Computed values

crystal  system  theory  remark  result
Q³ α-cristobalite SiO2(101) surface (4.9 SiOH nm⁻²)  gain peak (mostly the O-H stretch of hydrogen-bonded OH bonded to Si; the lower in wavenumber of 2 such) in the infrared difference spectrum (after less before, reacting groups only, field normal to the surface, 20 cm-1 line width) of the step O-H* + Hf(OMe)4 → O-Hf(OMe)3* + MeOH, 1.6 nm² surface cell  r²SCAN+rVV10  not checked against measurements; the product may have lower forms  infrared intensity per cell of a single line as high as the gain peak 150 km/mol
bare molybdenum(110)  reaction Mo(C6H6)2 → C12H11Mo* + H* (by C-H scission) at a full inhibitor layer of bis(dimethylamino)dimethylsilane (bound by SiMe2(NMe2)2 → SiC6H17N2* + ½ H2; 2.0 per nm²), 1.54 nm² slab cell, gas phase at 10 Pa  transition-state theory on rev-vdW-DF2//r²SCAN+rVV10  not checked against measurements; an unconfirmed saddle; the inhibitors move aside, over an unknown barrier; with estimated vibrations  Arrhenius Ea of the reaction from the adsorbed state at 250 °C 1.68 eV; log10 of the forward rate constant from the adsorbed state (s⁻¹) at 250 °C -4.4; log10 of the backward rate constant (s⁻¹) at 250 °C 6.9
unsupported (001) thin film of β-phase (C2/m) Ga2O3 with a thickness of 6 cation layers  hkl for a 12.2 × 3.0 × 5.8 Å cell, 2×1 in-plane cell, +2 HCl per face per 37 Å²  r²SCAN+rVV10  not checked against measurements  average bond distance in metal layer 1 counting inward from the surface (mean of top and bottom) 1.963 Å; average bond distance in metal layer 2 counting inward from the surface (mean of top and bottom) 1.931 Å; average bond distance in metal layer 3 counting inward from the surface (mean of top and bottom) 1.931 Å
single interstitial Au atom in a-As2Se3  εF = Eg/2, referenced to the VBM  DFT-r2SCAN  this method missed its lab check; a learned potential made the glass; no lower charge was tried; the guest binds to a flaw of the glass in some cells  stable charge state q -1 e